Calculations on oxygen replacing nitrogen next to iron replacing gallium in hexagonal gallium mononitride (charge 0, spin 2, about Cs symmetry, nucleus: Fe with 3 N at 1.98 to 2.07 Å and 1 O at 2.20 Å, part of the defect and with the most spin) with DD-PBE0 on HSE06 geometries (remark: transition-metal guests' couplings missed their lab check; the orbital term is left out, and may be large) yield an isotropic component of the ⁵⁷Fe A tensor of -10.5 MHz and a ⁵⁷Fe dipolar hyperfine parameter A_dip (A∥ = A_iso + 2A_dip) of 5.66 MHz.